Simulation summary

When orthorhombic NpTlLiS3 (Cmcm) is calculated with r²SCAN, the splitting between the top valence band and the next same-spin band is 0.02 eV. When Tutton salt Tl2Co(SeO4)2·6H2O is calculated with r2SCAN+U, the splitting between the top valence band and the next same-spin band is 0.00 eV and the energy distance to the opposite-spin VBM is 0.37 eV. We ran r2SCAN+U+rVV10 on tetragonal CoRb3Cl5 (I4/mcm) and found that its splitting between the top valence band and the next same-spin band is 0.02 eV. We ran r2SCAN+rVV10 on monoclinic TiMnRbSe3 (P2_1/m) and found that its splitting between the top valence band and the next same-spin band is 0.12 eV. We ran r2SCAN+U+rVV10 on triclinic TiTlRb2I6 (P-1) and found that its splitting between the top valence band and the next same-spin band is 0.00 eV. When monoclinic PdGdNaO3 (C2/m) is calculated with r²SCAN, the splitting between the top valence band and the next same-spin band is 0.07 eV. When monoclinic SnMn4O8 (C2/m) is calculated with r2SCAN+U, the splitting between the top valence band and the next same-spin band is 0.26 eV. When tetragonal TaRuMgO6 (P4_2nm) is calculated with r²SCAN, the splitting between the top valence band and the next same-spin band is 0.02 eV. When monoclinic NpBa2Tl3S6 (C2/m) is calculated with r2SCAN+rVV10, the splitting between the top valence band and the next same-spin band is 0.31 eV. When monoclinic PuLaH5 (Cc) is calculated with r²SCAN, the splitting between the top valence band and the next same-spin band is 0.09 eV. We ran r²SCAN on tetragonal Cu2YCeO2Te2 (P4mm) and found that its splitting between the top valence band and the next same-spin band is 0.49 eV. When K2Ni2NpS4 (C2/m) is calculated with r²SCAN, the splitting between the top valence band and the next same-spin band is 0.00 eV.